When Mg2ZnO3 (space group #71) (+4.5% biaxial strain in the (001) plane) is calculated with PBE0@PBE, the theoretical band gap is 5.00 eV.